Computed values

Cs2Te2S (No. 9) | r2SCAN+rVV10 | enthalpy of formation -0.96 eV atom⁻¹
Sc2Os3Al (P63/mmc) | PBEsol, quasi-harmonic to first order | average linear thermal expansion coefficient at 300 K (PBEsol) 8.1 ppm/°C | average linear thermal expansion coefficient from 300 to 1000 K calculated with PBEsol 8.7 ppm/°C | average Grüneisen parameter at 300 K (PBEsol) 2.01 | PBEsol thermal pressure coefficient at 300 K 4.91 MPa/K
SbSe2 (No. 164) | PBEsol | total magnetic moment per atom 0.00 μB/atom
K3RhAs (No. 129), wavelength: 633, thickness: 10 | PBEsol, from the optical spectrum | plasma frequency of the conduction electrons 2.95 eV
BaSb3 (No. 221) | r2SCAN+rVV10, from the Fermi surface | mean plasma energy ħω_p 6.51 eV
SrSnSeS (No. 25), gap: own, wavelength: 589, thickness: 500 | r2SCAN with independent particles and r2SCAN+rVV10's gap | electronic contribution to the relative permittivity at the independent-particle level 12.03
Li2Be2AsP (P4/nmm) | HSE06 | computed Eg (direct) 1.57 eV
SrZnSi (No. 187) | PBEsol | total magnetic moment per atom 0.00 μB/atom
TiTeSe (No. 164) | r²SCAN | ρ 5.47 g/cm³ | formation energy with respect to competing phases 24 meV/atom | crystal binding energy relative to isolated atoms 4.21 eV atom⁻¹ | density of states at the Fermi level 0.35 per eV per atom; vs measured: TiTeSe (CdI2 type, P-3m1): density 5.79 g/cm³ (X-ray diffraction)
Sc2AlSi2 (No. 71), wavelength: 633, thickness: 10 | PBEsol | CIE 1976 a,b chroma 2 | solar absorptance of a flat surface 46 % | luminous transmittance in daylight (10 nm film) 23 % | width of the hyperbolic energy window 0.00 eV | absolute reflectance anisotropy between polarizations at 633 nm 7 points | mean absorption cross section per unit volume of a small sphere in water at wavelengths from 400 to 700 nm 12.9 μm² per μm³
Zn3In2Se6 (No. 146) | r2SCAN+rVV10 | average volume per atom 25.2 Å^3/atom
K2MgMo2O8·2H2O (P-1) | HSE06 | computed Eg (direct) 5.96 eV
metatitanic acid (No. 44) | r2SCAN+rVV10 | average volume per atom 8.8 Å^3/atom
Sc2IrAu (No. 225) | r²SCAN | total magnetic moment per atom 0.00 μB/atom
Ba2Zn (No. 139) | r2SCAN+rVV10 | solar absorptance of a flat surface 43 % | −ε′/ε″ (1550 nm) 0.20 | R at 1550 nm 63 % | luminous transmittance in daylight (10 nm film) 46 % | absolute reflectance anisotropy between polarizations at 1550 nm 8 points | median-to-maximum ratio of the plasma frequencies along the three principal axes 1
Be(CN)2 (P42nm) | optB86b-vdW | ρ 1.32 g/cm³ | formation energy with respect to competing phases 389 meV/atom